Simulation summary

ordered GaP₀.₈As₀.₂ (space group No. 119)
functional: AM05
calculated band gap Eg: 1.48 eV
lab value: GaP0.8As0.2 (alloy, F-43m): band gap = 2.06 eV (polycrystal, indirect, photovoltaic and luminescence)

Pd (space group Fm-3m), at 3 GPa
functional: revPBE
calculated band gap Eg: 0.00 eV
lab value: Pd (Fm-3m) at ambient pressure: band gap = 0 eV (a metal, no gap)

ordered WSe₁.₅Te₀.₅ (space group No. 156), P3m1 chemical order, 6% hetero-pairs
functional: LDA
calculated band gap Eg: 0.79 eV

bismuth vanadium oxide (BiVO₄) (space group No. 125), under biaxial strain of -1% in the (001) plane
functional: HSE
calculated band gap Eg: 2.29 eV

SnSi5C2Ge4 (space group Pm), -0.5% biaxial strain in the (001) plane
functional: GGA-PBEsol
calculated band gap Eg: 0.00 eV

cesium platinum selenide (CsPt₂Se₃) (space group No. 166)
functional: HSE06@PBE
calculated band gap Eg: 1.76 eV

ordered Ge₀.₅Si₀.₅O₂ (space group No. 44)
functional: GGA-PBE
calculated band gap Eg: 3.94 eV

indium silver titanium oxide (InAgTi₂O₆) (space group No. 121)
functional: revTPSS
calculated band gap Eg: 1.02 eV

magnesium lead zinc telluride (MgPb₃Zn₂Te₆) (space group No. 156), in the MgCd₃Zn₂Te₆ lattice
functional: BLYP
calculated band gap Eg: 0.00 eV

SnS2, sheet, +4% uniaxial strain along a shortest lattice vector
functional: GGA-PBEsol
calculated band gap Eg: 1.29 eV

ordered Si₀.₅Ge₀.₅ (space group No. 216), in the SiSn lattice
functional: r²SCAN
calculated band gap Eg: 0.00 eV
lab value: Si0.5Ge0.5 (alloy, amorphous): optical gap = 1.45 eV (film, hydrogenated a-Si,Ge:H, about 50 at.% Ge, glow discharge, Tauc plot)

PdPb4 (space group Ccce)
functional: GGA-PBE
calculated band gap Eg: 0.00 eV

MnFePdNi₅ intermetallic (space group No. 38), +3% equibiaxial strain in (001), other strain components zero
functional: GGA-PBE
calculated band gap Eg: 0.00 eV

ordered HgSe₀.₈Te₀.₂ (space group No. 119)
functional: revPBE+D3(BJ)
calculated band gap Eg: 0.00 eV

Sb₃Se₂ (space group No. 113)
functional: AM05
calculated band gap Eg: 0.00 eV

strontium hafnium tin oxide (Sr₃HfSn₂O₉) (space group No. 123)
functional: GGA-PBEsol
calculated band gap Eg: 1.96 eV